formula & space group & case & functional & remark & result \\
\hline
V-Cu compound VCu$_2$ & - & (101) surface slab, film thickness ~10 Å, {331}-oriented with respect to the parent cubic axes, Au in place of the outermost Cu & optPBE-vdW & - & DOS within ~0.2 eV of E$_F$ 0.943 states/eV per atom; DOS spin polarization near E$_F$ -1.41 %; largest single-site spin moment (m$_{max}$) 0.436 Bohr magnetons \\
bandylite (H$_4$CuBO$_4$Cl) & - & - & PBEsol+SOC & - & calculated widest band gap in the vicinity of the Fermi level 3.191 eV; calculated E$_{LUMO}$ − E$_{HOMO}$ 0.043 eV \\
(110)-oriented cubic ZrNH surface & F$\bar{4}$3m, cubic & 3.5 Å thin film & HSE06+BSE & - & E$_b$^exc of the direct-exciton ground state 1.313 eV; lowest bright exciton energy 2.476 eV \\
cubic Sr-Zn compound Sr$_4$Zn & Pm$\bar{3}$m, cubic & Ga$_{Zn}$, substitution level 1/8 & DFT (r2SCAN) & - & unit-cell parameter a 6.310 Å; mean dopant-site bond length (CN = 6) 3.134 Å; relative change in volume per atom 0.204 % \\
(10$\bar{1}$0)-oriented rhombohedral CaC$_6$ surface & - & 5.0 Å thin film & DFT-PBEsol & - & E$_{surf}$ 2.7 J/m² \\
palmierite-type Ba$_3$Nb$_2$O$_8$ & - & - & HISS & - & calculated widest band gap in the vicinity of the Fermi level 6.911 eV; calculated E$_{LUMO}$ − E$_{HOMO}$ 6.911 eV \\
Cu2HfTe3 & P-1 & - & hybrid DFT (HSE06) & - & calculated widest band gap in the vicinity of the Fermi level 0.589 eV; calculated E$_{LUMO}$ − E$_{HOMO}$ 0.589 eV \\
ordered PbTe$_{0.1}$S$_{0.1}$Se$_{0.8}$ & P-1, No. 2 & - & MS0 & doubtful: it includes the strain energy of another functional's geometry & energy relative to the composition-weighted average of Pb$_5$SSe$_4$ and Pb$_5$TeSe$_4$ in their C2/m forms 3.366 meV atom⁻¹ \\
Mn2Fe3Pd & C2/m & - & DFT-PBEsol & doubtful & mean atomic volume 11 A^3/atom \\
tetragonal titanium niobium carbide (TiNb$_4$C$_4$) & I4/m, tetragonal & (001) facet, 4.4 Å thin film & r2SCAN+SOC & doubtful & vacuum work function 3.4 eV \\
orthorhombic ordered Zr$_{1.75}$Ti$_{0.25}$Co & Imma, orthorhombic & far configuration & rev-vdW-DF2 & doubtful: it includes the strain energy of another functional's geometry & pairwise interaction energy ΔE$_{int}$ (positive = repulsive) 0.076 eV \\
(010)-oriented orthorhombic Sc$_3$As$_2$S surface & Immm, orthorhombic & 10.7 Å thin film & DFT (r2SCAN) & - & mean nearest-neighbour (NN) spacing 2.629 Å; distance between the top and bottom atomic planes of the slab 8.388 Å; smallest interatomic separation 2.546 Å \\
Na3InCl6 & R-3 & Te substituting for Cl, 1 in 18 & DFT (r2SCAN) & - & substitution energy E$_{sub}$ 3.2 eV \\
monoclinic HfTaSe$_2$Te$_2$ & P2/m, monoclinic & isolated sheet, 3L & HSEsol & doubtful & vacuum work function 4.7 eV \\
monoclinic Ba-Pd-Ag compound Ba$_3$Pd$_7$Ag$_2$ & C2/m, monoclinic & In$_{Ag}$, substitution level 1/6 & DFT (r2SCAN) & - & unit-cell parameter a 9.870 Å; b 5.700 Å; c 9.582 Å; mean dopant-site bond length (CN = 6) 2.743 Å; relative change in volume per atom 0.796 % \\
tetragonal Fe-Co-Ga compound Fe$_4$CoGa & P4/mmm, tetragonal & - & HSE12s & - & DOS within ~0.2 eV of E$_F$ 0.221 states/eV per atom; DOS spin polarization near E$_F$ -8.75 %; largest single-site spin moment (m$_{max}$) 3.405 Bohr magnetons \\
Ti3MoCu2 & P4/mmm & - & DFT-PBEsol & - & c$_{33}$ 181.4 GPa; c$_{44}$ 52.01 GPa; isotropic Poisson ratio (VRH) 0.360; longitudinal wave speed c$_L$ in a polycrystal 5.532 km s⁻¹; shear sound speed (polycrystalline) 2.587 km s⁻¹; θ$_D$ from elastic constants 355.9 K \\
tetragonal Ir-Cu compound Ir$_3$Cu & P4/mmm, tetragonal & neutral Cu$_{Ir}$ (next to 12 Ir), cell size N$_{atoms}$ = 32 & r2SCAN+SOC & - & DOS within ~0.4 eV of E$_F$ 0.843 states/eV per atom \\
monoclinic CaAsP & Pm, monoclinic & - & DFT-PBEsol & - & calculated E$_g$ 0.0 eV \\
stannite copper cadmium tin selenide & - & W$_{Cu}$, substitution level 1/8 & DFT-PBEsol & - & substitution energy E$_{sub}$ 3.1 eV \\
PtAg2Cu4 & R3m & - & DFT-PBEsol & - & enthalpy of formation 0.0 eV per atom \\
TiIrCoGe & I-4m2 & - & SevenNet-l3i5 (machine-learned potential) & - & c$_{11}$ 207.3 GPa; c$_{12}$ 211.5 GPa; c$_{13}$ 175.3 GPa; c$_{33}$ 250.3 GPa; c$_{44}$ 59.12 GPa \\
Ba2WInO6 & Fm-3m & La substituting for Ba, 1 in 8 & BLYP & doubtful: the average over energy may be far from the value at the Fermi level itself, and can even change the other way & DOS within ~0.4 eV of E$_F$ 0.597 states/eV per atom \\
tetragonal Ti-Pt compound Ti$_2$Pt & I4/mmm, tetragonal & - & DFT-PBEsol & - & DOS within ~0.4 eV of E$_F$ 0.733 states/eV per atom \\
hexagonal tantalum niobium molybdenum sulfide (TaNb$_2$MoS$_8$) & P$\bar{6}$m2, hexagonal & Sc$_{Ta}$, substitution level 1/4 & HSE06+D3(BJ) & doubtful: it includes the strain energy of another functional's geometry & substitution energy E$_{sub}$ -0.3 eV \\
rhombohedral magnesium nitride (Mg$_3$N$_2$) & R$\bar{3}$c, rhombohedral & (11$\bar{2}$0) facet, 10.8 Å thin film & sX-LDA & - & ionization potential 3.4 eV \\
(100)-oriented monoclinic Au-Ag-Sn compound Au$_4$AgSn surface & C2/m, monoclinic & 9.6 Å thin film & hybrid DFT (HSE06) & doubtful & DOS within ~0.2 eV of E$_F$ 0.241 states/eV per atom \\
KAg3ZrSe4 & P-43m & - & DFT (LDA) & - & enthalpy of formation -0.7 eV per atom \\
orthorhombic titanium niobium boride (Ti$_2$NbB$_4$) & Immm, orthorhombic & neutral Vac$_{B}$ (3-fold site), 35-atom simulation cell, with respect to the elemental phases & PET-OMat-S (machine-learned potential) & - & formation enthalpy 2.5 eV \\
Au3InAl & P21/m & (001) surface, 16.1 Å film & DFT (r2SCAN) & - & DOS within ~0.2 eV of E$_F$ 0.284 states/eV per atom \\
(110)-oriented cubic Sc-Zr-Ru-Co compound ScZrRuCo surface & F$\bar{4}$3m, cubic & 4.5 Å thin film & DFT-PBEsol & - & vacuum work function 3.9 eV \\
orthorhombic Sc-Mn-Rh compound Sc$_2$MnRh$_3$ & Cmmm, orthorhombic & - & r2SCAN+rVV10 & - & mean atomic volume 15 A^3/atom \\